We ran r2SCAN meta-GGA on Mg2AgGaSe3S in Cm, no. 8 (remark: doubtful) and found that its hole eff. mass (directional harmonic avg.) is 0.673 mₑ.
When InGaNb2O8 in P2, no. 3 is calculated with r2SCAN meta-GGA (remark: doubtful: two programs disagree under PBEsol), the hole eff. mass (directional harmonic avg.) is 2.509 mₑ.
We ran DFT (PBEsol) on KNa3H4S4 in P1, no. 1 (remark: doubtful) and found that its hole eff. mass (directional harmonic avg.) is 2.214 mₑ.
When SrInClBr2 in P21/m is calculated with r2SCAN+SOC (remark: doubtful), the hole eff. mass (directional harmonic avg.) is 5.016 mₑ.
We ran r2SCAN+D3(BJ)+SOC on In2GaTeSe2 in Cm, no. 8 and found that its hole eff. mass (directional harmonic avg.) is 0.261 mₑ.
We ran r2SCAN meta-GGA on Ag4AlInGa2S8 in C2/m, no. 12 and found that its hole eff. mass (directional harmonic avg.) is 0.847 mₑ and its excess enthalpy over a mechanical mixture of P-3m1 Ag2InGaS4 and P-3m1 Ag2AlGaS4 is 3.884 meV atom⁻¹.
When Pt4Ag2Se3S3 in P3m1, no. 156 is calculated with r2SCAN meta-GGA, the hole eff. mass (directional harmonic avg.) is 0.772 mₑ, the shear modulus (VRH average) is 22.81 GPa, the Hill Young's modulus EH is 61.41 GPa, the excess enthalpy over a mechanical mixture of P-3m1 Pt2AgSe3 and P-3m1 Pt2AgS3 is 7.983 meV atom⁻¹, the Voigt-Reuss-Hill Poisson ratio ν_VRH is 0.346 and the longitudinal sound velocity vl (polycrystalline) is 3.225 km/s.
We ran N12 on CaSn2S5 in Pmmn and found that its hole eff. mass (directional harmonic avg.) is 0.936 mₑ.
When NaHgSe in C2/m is calculated with DFT (PBEsol) (remark: doubtful: it relaxed to a cell whose proportions differ from the given one's by over 8%), the hole eff. mass (directional harmonic avg.) is 0.481 mₑ, the shear modulus (VRH average) is 4.82 GPa, the Hill Young's modulus EH is 13.01 GPa, the Voigt-Reuss-Hill Poisson ratio ν_VRH is 0.349 and the longitudinal sound velocity vl (polycrystalline) is 1.849 km/s.
When La2Se3S in Imm2 is calculated with DFT (PBEsol) (remark: doubtful), the hole eff. mass (directional harmonic avg.) is 0.517 mₑ.
When Pb2CdSe2Te in P-3m1, no. 164 is calculated with WC, the hole eff. mass (directional harmonic avg.) is 0.642 mₑ.
We ran SOGGA on KNaTl2O2 in Cm, no. 8 and found that its hole eff. mass (directional harmonic avg.) is 1.564 mₑ.
We ran r2SCAN-L on AgZn2AlS4 in I-42m, no. 121 and found that its hole eff. mass (directional harmonic avg.) is 0.719 mₑ.
When a two-dimensional (2D) nanosheet of PbO in Pnma, no. 62 (4 layers) is calculated with vdW-DF (remark: doubtful), the hole eff. mass (directional harmonic avg.) is 0.993 mₑ.
We ran r2SCAN meta-GGA on Na3LiBe4Sb4 in I4mm, no. 107 and found that its hole eff. mass (directional harmonic avg.) is 0.258 mₑ and its excess enthalpy over a mechanical mixture of P4/nmm NaBeSb and P4/nmm LiBeSb is 9.213 meV atom⁻¹.
When HfZrSe4 in Pc is calculated with rev-vdW-DF2, the hole eff. mass (directional harmonic avg.) is 0.281 mₑ.
We ran r2SCAN meta-GGA on Cs2CoSeSF in P3m1, no. 156 (remark: doubtful) and found that its hole eff. mass (directional harmonic avg.) is 2.890 mₑ.
We ran DFT-LDA on Lu2S2Te in Immm, no. 71 and found that its hole eff. mass (directional harmonic avg.) is 0.299 mₑ.
When KTl2AgH4 in Imm2, no. 44 is calculated with LAK, the hole eff. mass (directional harmonic avg.) is 0.541 mₑ and the 50th-percentile optical transition energy is 3.959 eV.
We ran DFT (PBEsol) on CsCuSe in Cmcm, no. 63 (remark: doubtful) and found that its hole eff. mass (directional harmonic avg.) is 0.493 mₑ.
We ran SCAN+rVV10 on Cd3HgSSe3 in Amm2, no. 38 and found that its hole eff. mass (directional harmonic avg.) is 0.135 mₑ and its excess enthalpy over a mechanical mixture of Amm2 Cd4SSe3 and Amm2 Hg4SSe3 is 8.961 meV atom⁻¹.
We ran DFT-LDA on In6AsP5 in P31m, no. 157 and found that its hole eff. mass (directional harmonic avg.) is 0.088 mₑ.
When In4GaP4As in I-4m2, no. 119 is calculated with DFT (PBEsol), the hole eff. mass (directional harmonic avg.) is 0.093 mₑ, the shear modulus (VRH average) is 33.51 GPa, the Hill Young's modulus EH is 86.19 GPa, the C11 is 118.7 GPa and the C12 is 29.64 GPa.
We ran r2SCAN+D3(BJ) on Te4O4SeS3 in Cm, no. 8 and found that its hole eff. mass (directional harmonic avg.) is 0.674 mₑ and its excess enthalpy over a mechanical mixture of P21/m TeOSe and P21/m TeOS is 1.059 meV atom⁻¹.
When ZrSiO4 in C2/c, no. 15 is calculated with r2SCAN meta-GGA, the hole eff. mass (directional harmonic avg.) is 1.571 mₑ.
When NaPbIrH6 in F-43m is calculated with DFT (PBEsol) (remark: doubtful), the hole eff. mass (directional harmonic avg.) is 2.223 mₑ.
When InRhBr6 in C2, no. 5 is calculated with rev-vdW-DF2 (remark: doubtful), the hole eff. mass (directional harmonic avg.) is 1.838 mₑ.
When K2Li4SbAs in Pmm2 is calculated with r2SCAN meta-GGA, the hole eff. mass (directional harmonic avg.) is 0.407 mₑ, the shear modulus (VRH average) is 12.78 GPa, the Hill Young's modulus EH is 31.50 GPa, the highest Γ-point phonon frequency of the simulation cell is 435.6 cm-1, the excess enthalpy over a mechanical mixture of Pmmn KLi2As and Pmmn KLi2Sb is 7.429 meV atom⁻¹ and the Voigt-Reuss-Hill Poisson ratio ν_VRH is 0.232.
We ran GLLB-SC on BaSr5S2Te2Se2 in Pm, no. 6 and found that its hole eff. mass (directional harmonic avg.) is 0.565 mₑ.
When W2S2SeTe in Cm, no. 8 is calculated with r2SCAN meta-GGA, the hole eff. mass (directional harmonic avg.) is 0.933 mₑ.
When FeSeS in P21/c, no. 14 is calculated with TASK, the hole eff. mass (directional harmonic avg.) is 0.762 mₑ.
When RbInBr2 in C2/c is calculated with optPBE-vdW (remark: doubtful: it relaxed to a cell whose proportions differ from the given one's by over 8%), the hole eff. mass (directional harmonic avg.) is 0.542 mₑ.